Calculated properties

DD-PBE0 on HSE06 geometries predicts that the Al(Ga)–Zn(Ga) center in β-Ga₂O₃ in C2/m (charge 0, spin 1/2, on the Ga site with 4 O at a mean 1.84 Å and the Ga site with 6 O at a mean 2.00 Å, about C1 symmetry, nucleus: Ga with 4 O at 1.83 to 1.86 Å, 3.22 Å from the atom with the most spin) (remark: the isotropic part lacks core polarization) has a ⁶⁹Ga isotropic hyperfine coupling of -21.7 MHz and a Ga-69 dipolar hyperfine constant A_dip (A∥ = A_iso + 2A_dip) of 0.59 MHz.
detailed balance with unit sticking on optB88-vdW//rev-vdW-DF2 predicts that NO on Al/Cu-terminated θ-CuAl₂(101) (remark: the same calculation in rev-vdW-DF2 missed its lab check on binding energies) has a log₁₀ of the desorption rate coefficient in s⁻¹ at 200 °C of -17.0, a log₁₀ of the desorption rate coefficient in s⁻¹ at 300 °C of -11.1 and a log₁₀ of the desorption rate coefficient in s⁻¹ at 400 °C of -6.9.
RPBE//r2SCAN+rVV10 predicts that the removal of one surface atom as TaO2(g) on initially bare c-TaN(100), with 7.8 N per nm² each exchanged for 2 O (0.77 nm² cell) (remark: not checked against measurements; a rebuilt layer, which a real surface needn't reach; an upper bound; r2SCAN+rVV10's magnetism here may be an artefact; the slab may be too thin; the starting surface has a lower form) has a ΔE_removal at the most favorable site found, with any ligands drawn from the surface of 6.72 eV.
HSE06 hybrid DFT predicts that interstitial H near the interface of Al2O3 on As-terminated GaAs(001) (1.0 Å into the GaAs from interface 2, the lower As-terminated (001) face of GaAs against Al2O3, bonded to 1 As at charge +1, bonded to 1 As at charge -1) (remark: one site in one model; this method missed its lab check) has an effective correlation energy U_eff at charge state 0 of -0.91 eV.
r2SCAN meta-GGA predicts that nitrogen substituting for oxygen together with added hydrogen near the amorphous HfO₂/amorphous In₃GaZn₂O₈ interface (0.5 Å into the amorphous In3GaZn2O8 from interface 1) (remark: one site in one model; the passivant doesn't stay bonded at the defect; not checked against measurements) has an energy released on binding a free H atom, with the defect in charge state +1 both before and after of 4.03 eV.
harmonic transition-state theory on optB88-vdW//rev-vdW-DF2 gives Ni(NO)* → Ni* + NO* on the Al-terminated (10-11) surface of Ni₂Al₃ (remark: the same calculation in rev-vdW-DF2 missed its lab check on barriers; a ligand is bound by another atom than usual) a log10 k_fwd (s⁻¹) at 200 °C of 10.5, a log10 k_fwd (s⁻¹) at 300 °C of 10.9 and a log10 k_fwd (s⁻¹) at 400 °C of 11.2.
r2SCAN meta-GGA gives a Zn atom (bonded to 4 O; 3.95 Å from the defect) at interstitial H (charge +1; as a hydroxyl; nearest metals Zn at 2.5 Å, Zn at 2.6 Å, Zn at 2.6 Å, In at 2.6 Å and In at 2.8 Å) in amorphous In-Zn oxide (In:Zn = 1:1) (remark: not checked against measurements; a learned potential made the glass; without the cell's charged background, about 0.2 eV higher per unit of positive charge; with the core hole its sign may differ) an initial-state Zn 1s binding energy relative to the average for zinc in the defect-free film of 0.16 eV and an initial-state Zn 1s core-level shift (CLS) from the same atom's binding energy in the pristine structure of 0.30 eV.
r2SCAN meta-GGA gives As on Si's site next to F on C's site in 4H-SiC in P63mc (4H polytype, charge +2, on the C site with 4 Si at 1.89 Å and the Si site with 4 C at 1.89 to 1.90 Å) a Si Bader charge averaged over 2 atoms located 2.3 Å from the center of the defect of 2.77 e, a net atomic charge from Bader analysis for one C atom 2.6 Å from the center of the defect of -2.28 e, a net atomic charge from Bader analysis for one Si atom 2.7 Å from the center of the defect of 2.63 e, a net atomic charge from Bader analysis for one C atom 2.7 Å from the center of the defect of -2.29 e, a net atomic charge from Bader analysis for one C atom 2.8 Å from the center of the defect of -2.29 e and a C Bader charge averaged over 2 atoms located 3.0 Å from the center of the defect of -2.73 e.
rev-vdW-DF2 predicts that the reaction Ru(CH3)Cp(CO)2* → Ru(CH3)(CO)2* + (Cp)* on Ru(0001) precovered with 7.5 NH per nm² (1.59 nm² cell) (remark: this method missed its lab check on clean surfaces' barriers; the layer has a lower arrangement that the search missed; DFT didn't follow the whole path; an earlier saddle may be higher) has a transition-state energy relative to the adsorbed reactant of 1.74 eV and an apparent activation energy relative to the gas-phase reactant of -0.44 eV.
r2SCAN meta-GGA predicts that an O atom (bonded to 4 Zn; 3.33 Å from the defect) at an O vacancy holding one H (charge -1; as H on metal; the missing O was bonded to 4 Zn; nearest metals Zn at 1.6 Å, Zn at 1.8 Å, Zn at 1.8 Å, Zn at 2.5 Å and Zn at 3.4 Å) in Ga-Zn-O in the amorphous phase (Ga:Zn at. ratio 1:5) (remark: not checked against measurements; a learned potential made the glass; metals trap two of the electrons, and in HSE06 such forms are almost never as stable as charge +1; without the cell's charged background, about 0.2 eV higher per unit of positive charge; with the core hole its sign may differ) has an initial-state O 1s binding energy relative to the average for oxygen in the defect-free film of -0.09 eV and an initial-state O 1s core-level shift (CLS) from the same atom's binding energy in the pristine structure of 0.09 eV.
r2SCAN+rVV10 gives V_O near the amorphous-Al₂O₃/ZnO(11-20) interface (1.7 Å into the amorphous Al2O3 from interface 1, total charge 0, reaction: the O vacancy + H2 → 2 H on its cations) (remark: one path at one site in one model; the products have a lower arrangement; not checked against measurements) a final-state energy relative to the isolated neutral site and gas-phase H₂ of -0.30 eV.
ωB97M-V//r2SCAN+rVV10 predicts that the reaction AsH3(g) → AsH2* + H* (dissociative adsorption; AsH2 goes to the Ga atom and H to the As atom) at two bonded surface atoms (bare Ga and bare As) on clean (110)-oriented In₀.₅Ga₀.₅As surface (1.46 nm² cell) (remark: r2SCAN+rVV10 missed its lab check on barriers; one random arrangement of the alloy) has an Ea (relative to the adsorbed state) of 1.49 eV, a transition-state energy relative to the separated reactants of 0.85 eV and an Ea,rev of 1.12 eV.
r2SCAN+rVV10 gives an unsupported 5-cation-layer HfO₂ (111) slab cleaved from the centrosymmetric orthorhombic Pbcn phase (indexed on a 4.9 × 5.7 × 5.2 Å cell, at -1.5% biaxial strain, bare) (remark: the same calculation in HSE06 missed its lab check; it may have no barrier to the lower form; only metastable; the k-mesh can miss a band edge) a bulk-referenced ionization potential on the side with the higher vacuum level of 7.70 eV and an ionisation potential from the bulk valence band maximum at the lower-vacuum-level face of 7.55 eV.
HSE06 hybrid DFT gives Al on Ga's site next to a vacancy of Ga in InGaZnO4 in P2/m (with its cations ordered, net spin 1 μB at charge 0 and 0 μB at charge -1) (remark: one charge is never the lowest (negative U); such energies were too low in their lab check) a vertical optical transition energy for electron ionization at q = -1 of 2.55 eV and a classical (Franck-Condon) emission energy for radiative hole capture at charge -1 of 0.47 eV.
DD-PBE0 on HSE06 geometries predicts that W on Ti's site in rutile TiO2 in P42/mnm (charge 0, spin 1, about Cs symmetry, nucleus: O with 2 Ti at 1.95 to 2.00 Å and 1 W at 1.99 Å, 4.6 Å from the atom with the most spin, mean of 2 alike) has an isotropic hyperfine parameter a for ¹⁷O of 1.49 MHz, an anisotropic part b of the ¹⁷O hyperfine interaction (A∥ = a_iso + 2b) of -2.89 MHz and a net spin within the atom's Voronoi cell of 0.042 electrons.
r2SCAN meta-GGA predicts that an O atom (bonded to 2 Ga and 2 Zn; to 2 Ga and 1 Zn without the defect; 2.56 Å from the defect) at an O vacancy holding one H (charge -1; as H on metal; the missing O was bonded to 2 Ga and 2 Zn; nearest metals Zn at 1.3 Å, Ga at 1.9 Å, Ga at 2.4 Å, Zn at 2.5 Å and Zn at 2.9 Å) in amorphous In-Ga-Zn-O (In:Ga:Zn = 1:1:4) (remark: such values missed their lab check; a learned potential made the glass; metals trap two of the electrons, and in HSE06 such forms are almost never as stable as charge +1) has a ¹⁷O C_Q of 3.96 MHz and a quadrupolar asymmetry of 0.17.